LaYScGaC (space group Pmm2, #25), superlattice period 2 + 2 by PBEsol => average distance from La to its 2 nearest neighbors 2.554 Å